Calculated properties

Compound	Symmetry	System	Method	Remark	Result
Si₂Ti	Fddd	cobalt diffusing by the vacancy mechanism, on Ti's site, paired with a vacancy of Ti, axes a < b < c, rich limits set by the pure elements or spontaneous vacancies, ignoring other compounds	RPBE on r2SCAN geometries	the same calculation in r2SCAN missed its lab check; a structure wasn't relaxed in its final electronic state; an upper bound; diffusion in real samples may be far faster	Q with thermal equilibrium vacancies (Ti-rich limit) 7.31 eV; Q with thermal equilibrium vacancies (Si-rich limit) 5.77 eV
La-substituted wurtzite Al₀.₆₇Sc₀.₃₃N (8.33% cation-site substitution)	-	(0001) film at +3% biaxial strain, one quasi-random Al28Sc16La4N48 cell	r2SCAN+rVV10	this method missed its lab check	ε_∞,⊥ 5.50; ε_∞ parallel to c 5.69
N–Cr pair (neutral atoms, isolated)	-	lowest electronic state found, spin-unrestricted	scalar-relativistic MP2	unlike r2SCAN's	net number of unpaired spins at a separation of 0.7 Å 1
interstitial Cl in amorphous InGaZnO4	-	charge -1, as a chloride ion, with Cl bonded to Ga at 2.50 Å, In at 2.66 Å, Zn at 2.77 Å, In at 2.96 Å	r²SCAN	a learned potential made the glass	highest harmonic LVM wavenumber of the defect in a rigid host 264 cm⁻¹; Bader charge on that Cl atom -0.70 e
the gas-phase dissociative electron attachment e⁻ + TeS → Te⁻ + S	-	-	B2GP-PLYP-D3(BJ)//ωB97X-D3(BJ)	not checked against measurements	thermodynamic energy threshold E_thr at 0 K 1.39 eV
the reaction CH3F* → CH3* + F* on Rh(211)	-	-	optB88-vdW//rev-vdW-DF2	the same calculation in rev-vdW-DF2 missed its lab check	reaction barrier measured from the adsorbed reactant 1.02 eV; apparent activation energy relative to the gas-phase reactant 0.62 eV
AsGa	-	substitutional vanadium on the gallium site, net spin 2 μB at charge 0 and 3 μB at charge -1	DD-r2SCAN	such values missed their lab check	PL FWHM (0 K, hole capture, initial charge -1) 0.12 eV
aqueous reaction of HF with [In(OH)₃-NH₂]⁻, a cluster representing InN in base, to break the In-N bond	-	3 further explicit waters, etchant at 1 mol/L, a path on which the metal first binds the new group	ωB97M-V/C-PCM//B3LYP-D4	this method missed its lab check; the metal has fewer neighbors than in many solids, so may react far more easily than its film; the metal may hold too few waters; ωB97M-V's barriers on metals are below measured ones	effective activation Gibbs energy at 25 °C (maximum rise above the lowest preceding minimum, reactants included) 40.1 kJ/mol; log10(k_Eyring/s⁻¹) per bond at 25 °C with 1 mol/L etchant 5.8
isolated slab with 8 metal-atom layers built from bulk P21/c HfO₂ in the (011) orientation	-	with 3 H2O taken up on each face per 37 Å² cell	one-shot HSE06 on r2SCAN+rVV10 orbitals and geometries	not checked against measurements	relative energy (references: bulk monoclinic P21/c and free H₂O, 0 K) -39.1 meV per cation
amorphous oxide of Ga and Zn in the atomic ratio 5:1	-	Ga atom (neighbours O at 1.84, 1.86, 1.99, 2.01 and 2.11 Å; nearest metal Ga at 2.83 Å; 3.4 Å from the defect) at interstitial H (charge +1; as a hydroxyl; nearest metals Ga at 2.4 Å, Ga at 2.6 Å, Ga at 2.6 Å, Ga at 2.8 Å and Ga at 3.4 Å)	LAK ΔSCF on r2SCAN geometries	not checked against measurements; a learned potential made the glass; includes a lasting rearrangement of the glass; without the cell's charged background, about 0.2 eV higher per unit of positive charge	Ga 2p chemical shift in binding energy, referenced to the average of all Ga sites in the defect-free film 0.00 eV
wz-GaN	-	(0001) film at -3% biaxial strain, lowest unconstrained path found for polarization reversal in 48 formula units	HSE06 on r2SCAN+rVV10 geometries	not checked against measurements	energy barrier for polarization reversal 137.2 meV per formula unit
the gas-phase reaction Mg(NiPr2)2 → MgH(NiPr2) + iPrN=CMe2	-	-	transition-state theory on PBE0-D3(BJ)	not checked against measurements; the saddle lies below the separated products	log10 of the first-order rate coefficient at the high-pressure limit, in s⁻¹, at 200 °C 0.1; log10 of the first-order rate coefficient at the high-pressure limit, in s⁻¹, at 300 °C 2.4; log10 of the first-order rate coefficient at the high-pressure limit, in s⁻¹, at 400 °C 4.1